Computed values

Compound; Space group; System; Theory; Remark; Result
clean Mo(110) surface; -; "Mo(CO)6 adsorbed on a full inhibitor layer of pyridine (bound by pyridine → C5H4N* + ½ H2; 4.6 per nm²), 1.54 nm² cell, gas at 10 Pa"; transition-state theory on optB88-vdW//r2SCAN+rVV10; "not checked against measurements; with estimated vibrations"; log10 of the equilibrium fractional coverage by the intact molecule, ignoring reactions (250 °C) -7.9
ScAuSi; P-6m2, no. 187; r2SCAN structure; PBEsol + Boltzmann transport with a constant relaxation time; "the same calculation in r2SCAN missed its lab check on Hall coefficients for a constant mean free path; a component's sign depends on the scattering that is assumed"; "ordinary weak-field Hall coefficient at 295 K (negative if electron-like) (field along a) 53.5 ×10⁻¹⁰ m³/C; ordinary weak-field Hall coefficient at 295 K (negative if electron-like) (field along c) 124 ×10⁻¹⁰ m³/C; ordinary weak-field Hall coefficient at 295 K (negative if electron-like) (averaged over directions) 76.9 ×10⁻¹⁰ m³/C"
second transition state in the aqueous oxidation of the Si-Ge bond of Si(OH)3-GeH3 (a cluster model of SiGe) by HO2⁻; -; "3 further explicit waters, etchant at 1 mol/L, multistep oxidation; at this point: Ge-O forms, Si-Ge breaks, O-O breaks and H transfer"; ωB97M-V/SMD//B3LYP-D4; -; "Si-Ge Wiberg bond order (bond to the leaving group) 0.55; intrinsic atomic orbital charge on the central Si 1.68 e; intrinsic atomic orbital charge on the leaving Ge 0.04 e"
4H-silicon carbide; P63mc, no. 186; copper dopant on a carbon site, 4H polytype, quasi-cubic (k) C site, neutral, 3 unpaired electrons, 1e20 defects/cm³; r2SCAN + T-matrix and Boltzmann transport; "this method missed its lab check; leaves out scattering by the defect's spin or reorientation"; "mean phonon-defect scattering rate (2 THz) 0.65 ns⁻¹; mean phonon-defect scattering rate (3 THz) 8.3 ns⁻¹; mean phonon-defect scattering rate (4 THz) 380 ns⁻¹; mean phonon-defect scattering rate (6 THz) 67 ns⁻¹; mean phonon-defect scattering rate (8 THz) 97 ns⁻¹; mean phonon-defect scattering rate (12 THz) 120 ns⁻¹"